Calculated properties

CaMgNbO4F (C2/c)
functional: r2SCAN shifted to the HSE06 gap
refractive index at long wavelengths: 1.81
electronic permittivity: 3.27
refractive index at 589 nm: 1.84
birefringence at long wavelengths: 0.032
birefringence at 589 nm: 0.033
Abbe number: 43

LaAuO3 (P21/m)
functional: r2SCAN shifted to the HSE06 gap
refractive index at long wavelengths: 2.18
electronic permittivity: 4.74
refractive index at 589 nm: 2.25
birefringence at long wavelengths: 0.221
birefringence at 589 nm: 0.260
Abbe number: 21

Rb₆Zn₂O₅ (C2/m, monoclinic)
functional: r2SCAN shifted to the HSE06 gap
refractive index at long wavelengths: 1.74
electronic permittivity: 3.02
refractive index at 589 nm: 1.80
birefringence at long wavelengths: 0.075
birefringence at 589 nm: 0.112
Abbe number: 14

NaAg₂Br₃ (I4/mmm, tetragonal)
functional: r2SCAN+rVV10 shifted to the HSE06 gap
refractive index at long wavelengths: 2.06
electronic permittivity: 4.23
refractive index at 589 nm: 2.12
birefringence at long wavelengths: 0.020
birefringence at 589 nm: 0.026
onset of direct absorption at 1 per μm: 4.10 eV

Ga₂₃O₂₇N₅ (P1, triclinic)
functional: r2SCAN shifted to the HSE06 gap
refractive index at long wavelengths: 1.98
electronic permittivity: 3.90
refractive index at 589 nm: 2.02
birefringence at long wavelengths: 0.020
birefringence at 589 nm: 0.016
onset of direct absorption at 1 per μm: 3.39 eV

monoclinic BaBiO₃ (C2/m, monoclinic)
functional: r2SCAN shifted to the HSE06 gap
refractive index at long wavelengths: 2.72
electronic permittivity: 7.37
refractive index at 589 nm: 1.89
birefringence at long wavelengths: 0.096
birefringence at 589 nm: 0.184
onset of direct absorption at 1 per μm: 1.77 eV
lab value: electronic permittivity = 5.7

BiMnTeO₆ (P2₁/c, monoclinic)
functional: r2SCAN+U shifted to the HSE06 gap
refractive index at long wavelengths: 2.14
electronic permittivity: 4.56
refractive index at 589 nm: 2.21
birefringence at long wavelengths: 0.081
birefringence at 589 nm: 0.093
Abbe number: 17

CeFe₂Br₈ (C2/m, monoclinic)
functional: r2SCAN+U+rVV10 shifted to the HSE06 gap
refractive index at long wavelengths: 2.48
electronic permittivity: 6.15
refractive index at 589 nm: 1.98
birefringence at long wavelengths: 0.870
birefringence at 589 nm: 0.207
onset of direct absorption at 1 per μm: 0.54 eV

Rb₃NdTb₂S₆ (C2/m, monoclinic)
functional: r2SCAN+rVV10 shifted to the HSE06 gap
refractive index at long wavelengths: 2.16
electronic permittivity: 4.65
refractive index at 589 nm: 2.26
birefringence at long wavelengths: 0.096
birefringence at 589 nm: 0.122
Abbe number: 15

Ba₂MgO₂Cl₂ (I4/mmm, tetragonal)
functional: r2SCAN shifted to the HSE06 gap
refractive index at long wavelengths: 1.83
electronic permittivity: 3.36
refractive index at 589 nm: 1.86
birefringence at long wavelengths: 0.041
birefringence at 589 nm: 0.046
Abbe number: 45

CaAg₂GeS₄ (I222, orthorhombic)
functional: r2SCAN shifted to the HSE06 gap
refractive index at long wavelengths: 2.46
electronic permittivity: 6.07
refractive index at 589 nm: 2.63
birefringence at long wavelengths: 0.171
birefringence at 589 nm: 0.234
onset of direct absorption at 1 per μm: 2.69 eV

Ra₂ScO₃Cl (P4/nmm, tetragonal)
functional: r2SCAN shifted to the HSE06 gap
refractive index at long wavelengths: 1.92
electronic permittivity: 3.69
refractive index at 589 nm: 1.95
birefringence at long wavelengths: 0.023
birefringence at 589 nm: 0.024
Abbe number: 41